binary-encounter-Bethe (BEB) theory on G0W0 levels//ωB97X-D3(BJ) gives gaseous BiF4 (name: bismuth tetrafluoride) (remark: this method missed its lab check) a peak total electron-impact ionization cross section of 8.46 Å².
harmonic transition-state theory on optB88-vdW//rev-vdW-DF2 gives the reaction N2H4* → 2 NH2* on Ru(0001) precovered with 1.9 (MeCp) per nm² (lateral cell area: 1.59 nm²) (remark: the same calculation in rev-vdW-DF2 missed its lab check on clean surfaces' barriers) a log10 of the forward rate constant in s⁻¹ (200 °C) of 9.7, a log10 of the forward rate constant in s⁻¹ (300 °C) of 10.1, a log10 of the forward rate constant in s⁻¹ (400 °C) of 10.4 and a log10 of the backward rate constant in s⁻¹ (300 °C, per site at unit coverages) of -6.1.
rev-vdW-DF2 predicts that outward diffusion of O at the Al-terminated θ-CuAl2(001) surface (the most weakly bound atom of an adsorbed layer of 9.6 O atoms/nm² (7 per cell), with the others left on the surface, from its most stable site 2.15 to 5 Å deep to that up to 2.15 Å deep) (remark: not checked against measurements; the layer reconstructs the surface, and other reconstructions may be lower; a whole plane shifted sideways, so it may depend on the slab's size; a lower minimum on the inner side makes the barrier from there higher; not the effective barrier, as the route passes a lower minimum that would trap the atom) has an energy of the saddle point relative to the starting site (without zero-point energy) of 0.80 eV.
DD-r2SCAN gives a fluorine–hydrogen defect pair (Fᵢ–Hᵢ) in wurtzite gallium mononitride (total magnetic moment 1 μB for q = +1 and 0 μB for q = 0, metastable configuration at q = 0) (remark: the same atoms are lower as another defect) a transition level above valence band (+1/0) of 0.59 eV and a transition level below conduction band (+1/0) of 3.10 eV.
HSE predicts that B on Si's site with added H near the interface of SiO2 on Si(001) (0.6 Å into the Si from interface 1) (remark: one site in one model) has a net spin moment (charge state -1) of 1 μB and a largest Hirshfeld spin of one atom, on Si (charge state -1) of 0.22 μB.
ωB97M-V//ωB97X-D3(BJ) predicts that the gas-phase insertion MoHCp(CO)3 + SiH2 → Mo(SiH3)Cp(CO)3 (remark: this method missed its lab check on transition metals' reaction enthalpies) has a reaction enthalpy at 298 K of -261.7 kJ/mol, a Gibbs energy of reaction at 100 °C and 1 bar of -199.4 kJ/mol, a Gibbs energy of reaction at 200 °C and 1 bar of -182.6 kJ/mol, a Gibbs energy of reaction at 300 °C and 1 bar of -165.8 kJ/mol and a Gibbs energy of reaction at 400 °C and 1 bar of -149.2 kJ/mol.
r²SCAN predicts that an O atom (bonded to 3 Ga; 3.16 Å from the defect) at an O vacancy holding one H (charge -1; as H on metal; the missing O was bonded to 2 Ga and 1 Zn; nearest metals Ga at 1.6 Å, Ga at 1.6 Å, Zn at 2.3 Å, Ga at 2.9 Å and Ga at 3.1 Å) in amorphous Ga-Zn oxide (Ga:Zn = 5:1) (remark: such values missed their lab check; a learned potential made the glass; metals trap two of the electrons) has a quadrupole coupling C_Q of ¹⁷O of 5.18 MHz and a field-gradient asymmetry η of 0.77.
HSE predicts that near-interfacial O_i defect in an a-HfO₂/a-InGaZn₄O₇ stack (0.5 Å into the amorphous InGaZn4O7 from interface 1, bonded to 1 Ga + 1 In + 2 Zn at charge 0, bonded to 1 Ga + 1 In + 2 Zn at charge -2) (remark: one site in one model; shallow levels aren't counted; includes a wider rearrangement of the stack; the defect moves or rebonds away from this site) has a stable charge with the Fermi level at the VBM of amorphous InGaZn4O7 of 0.00 e and a stable charge with the Fermi level at the CBM of amorphous InGaZn4O7 of -2 e.
harmonic transition-state theory on r2SCAN+rVV10//rev-vdW-DF2 predicts that the reaction Al(N(CH3)2)2(EtCp)* → Al(N(CH3)2)(EtCp)* + N(CH3)2* on Al-terminated RuAl(100) (remark: the same calculation in rev-vdW-DF2 missed its lab check on barriers; an adsorbate's ring lies on the surface, and has nearly left its metal) has a log10 of the forward rate constant in s⁻¹ (200 °C) of 3.2, a log10 of the forward rate constant in s⁻¹ (300 °C) of 5.0 and a log10 of the forward rate constant in s⁻¹ (400 °C) of 6.3.
PBE0-D3(BJ)//ωB97X-D3(BJ) predicts that the prereactive complex in the gas-phase abstraction reaction of Ga(C₂H₅)₃ with CH₃ forming Ga(C₂H₄)(C₂H₅)₂ and CH₄ (total electron spin 1/2) (remark: not checked against measurements) has an enthalpy at 298 K relative to the separated reactants of -22.5 kJ/mol.
HSE predicts that a Hf atom (bonded to 6 O at 2.03 to 2.19 Å; 3.4 Å from the defect's centre; 0.1 Å into the amorphous InGaZnO4 from the interface) at an O vacancy with added H (charge +3; 2.7 Å into the amorphous HfO2 from the interface) in a stack of all-amorphous HfO₂-on-InGaZnO₄ stack (remark: one small model of the interface; includes a wider rearrangement of the stack; atoms move off their sites; the passivant doesn't stay bonded at the defect) has an intrinsic-atomic-orbital (IAO) charge of Hf (ground state) of 1.60 e.
RPBE//r2SCAN+rVV10 predicts that Cl adsorbed on clean InP(110), coverage 10.9 nm⁻² (A = 1.47 nm² per surface cell) (remark: a rebuilt layer, which a real surface needn't reach; r2SCAN+rVV10 missed its lab check on level shifts) has a shift of the vacuum level from the unmodified surface (against the potential deep in the slab) of 1.25 eV.
r2SCAN-D4//ωB97X-D3(BJ) predicts that the gas-phase dissociative ionization e⁻ + V(NtBu)F3 → V(NtBu)F2⁺ + F + 2 e⁻ (remark: not checked against measurements) has a thermochemical threshold energy at 0 K of 13.76 eV.
HSE predicts that a niobium–strontium defect pair (Nb_Hf–Sr_Hf) in m-hafnium(IV) oxide (charge 0, spin 1/2, about C1 symmetry, nucleus: Hf with 7 O at 2.03 to 2.28 Å, 3.89 Å from the atom with the most spin) (remark: this charge is never the stable one; the isotropic part lacks core polarization) has an isotropic ¹⁷⁷Hf hyperfine coupling a of 6.16 MHz and an axial ¹⁷⁷Hf hyperfine coupling b (A∥ = a + 2b) of 3.05 MHz.
r2SCAN on HSE06 geometries gives Mg on Si's site next to Si on N's site in beta-Si3N4 (P63/m) (charge -2, spin 1/2, on the N site with 3 Si at a mean 1.74 Å, about Cs symmetry, nucleus: N with 2 Si at 1.65 to 1.66 Å and 1 Mg at 1.95 Å, 2.8 Å from the atom with the most spin, mean of 2 alike) a quadrupole coupling eQVzz/h of ¹⁴N of 1.46 MHz and a net spin on the atom (in its Voronoi cell) of 0.054 electrons.
ωB97X-D3(BJ) gives the product complex of the gas-phase ligand exchange HfH2(CH3O)2 + SiH4 → HfH3(CH3O) + SiH3OCH3 (singlet) an entropy at 298 K and 1 bar relative to the separated reactants of -152.7 J/(mol K) and a total Hirshfeld charge on the first reactant's atoms of 0.03 e.
harmonic transition-state theory on optB88-vdW//rev-vdW-DF2 gives the SiH₄* + Br* → SiH₃* + HBr* step on the (110) facet of tetragonal-phase MoSi₂ with Mo/Si termination (remark: the same calculation in rev-vdW-DF2 missed its lab check on barriers) a log10 of the forward rate constant in s⁻¹ (200 °C, per site at unit coverages) of -0.6, a log10 of the forward rate constant in s⁻¹ (300 °C, per site at unit coverages) of 1.7, a log10 of the forward rate constant in s⁻¹ (400 °C, per site at unit coverages) of 3.4 and a log10 of the backward rate constant in s⁻¹ (300 °C, per site at unit coverages) of 12.7.
GGA-PBEsol gives Zn diffusion along the Σ13 (320)[001] symmetric tilt grain boundary in fcc Cu (remark: the same calculation in r2SCAN missed its lab check) a migration barrier of the pair of substitutional Zn and a vacancy on Cu sites (along [001]) of 0.64 eV, a migration barrier of the pair of substitutional Zn and a vacancy on Cu sites (along [2-30]) of 1.32 eV and a migration barrier of the Zn interstitial or interstitialcy (along [001]) of 0.97 eV.
harmonic transition-state theory on optB88-vdW//rev-vdW-DF2 gives the reaction Ni(iPr-amd)2* → Ni(iPr-amd)* + iPr-amd* on Ni/Si-terminated NiSi(111) precovered with 1.3 N(CH3)2 per nm² (1.54 nm² cell, iPr-amd: N,N'-diisopropylacetamidinate) (remark: the same calculation in rev-vdW-DF2 missed its lab check on clean surfaces' barriers; the layer rearranges into a higher form than its reference, and a lower one may exist; the surface itself rearranges; DFT didn't follow the whole path; may be too fast, as any rise to the separated fragments isn't counted) a log10 of the forward rate constant in s⁻¹ (200 °C) of 5.6, a log10 of the forward rate constant in s⁻¹ (300 °C) of 6.7 and a log10 of the forward rate constant in s⁻¹ (400 °C) of 7.5.
r²SCAN predicts that an O atom (bonded to 2 In and 1 Ga; 3.37 Å from the defect) at an O vacancy holding one H (charge -1; as H on metal; the missing O was bonded to 2 In and 1 Ga; nearest metals Ga at 1.5 Å, In at 1.8 Å, In at 2.3 Å, Ga at 3.0 Å and Ga at 3.3 Å) in amorphous In-Ga oxide (In:Ga = 1:1) (remark: not checked against measurements; a learned potential made the glass; it may ionize in a larger cell; metals trap two of the electrons, and in HSE06 such forms are almost never as stable as charge +1; without the cell's charged background, about 0.2 eV higher per unit of positive charge; with the core hole its sign may differ) has an initial-state O 1s binding-energy shift (relative to its element's mean in the defect-free film) of -0.52 eV and an initial-state O 1s binding-energy shift (relative to the same atom without the defect) of -0.22 eV.
HISS gives V_O in a-In-Ga-Zn-O (In:Ga:Zn = 2:1:1) (171-atom cell, configuration 5, Fermi energy at the conduction band edge, ½O₂ reference) (remark: a learned potential made the glass; not checked against measurements) a formation energy at the most stable site (charge +2) of 2.74 eV.
r2SCAN on HSE06 geometries predicts that a zirconium–vacancy defect pair (Zr_Y–V_Y) in cubic yttrium sesquioxide (Ia-3, no. 206) (charge -1, spin 1/2, on the Y site with 6 O at a mean 2.28 Å and the Y site with 6 O at a mean 2.28 Å, about C1 symmetry, nucleus: O with 3 Y at 2.15 to 2.20 Å, 3.19 Å from the atom with the most spin) (remark: this charge is never the stable one; in a test radical the isotropic part was over 25% off the all-electron value) has an isotropic ¹⁷O hyperfine coupling a of -6.07 MHz and an axial ¹⁷O hyperfine coupling b (A∥ = a + 2b) of -6.93 MHz.
r2SCAN ΔSCF gives N on O's site next to Sr on Zr's site in monoclinic ZrO2 (P21/c) (charge +3, on the O site with 3 Zr at 2.05 to 2.16 Å, atom: O with 1 N at 1.27 Å, 2 Zr at 2.27 to 2.60 Å and 1 Sr at 2.41 Å, 1.3 Å from the defect) (remark: such values missed their lab check; less sure, as charge may have moved towards the hole) a core-level O 1s binding-energy shift (relative to the same site in the perfect crystal) of 4.53 eV, a core-level O 1s binding-energy shift (relative to the mean over O's sites in the perfect crystal) of 4.31 eV and a final-state (screening) part of the O 1s shift (relative to the same site in the perfect crystal) of 0.03 eV.
HSE predicts that rhodium incorporated on the lanthanum sublattice (Rh_La) in rhombohedral lanthanum aluminium oxide (Δμi = 0 for all elements, relative to the elemental phases) (remark: a hybrid suits this metal reservoir poorly; not checked against measurements) has a formation energy with Fermi level in mid gap of 9.12 eV, a most stable charge with Fermi level in mid gap of -1 e, a formation energy with Fermi level at valence band top (charge +3) of 7.58 eV, a formation energy with Fermi level at valence band top (charge +2) of 7.72 eV, a formation energy with Fermi level at valence band top (charge 0) of 9.29 eV and a formation energy with Fermi level at valence band top (charge -1) of 11.86 eV.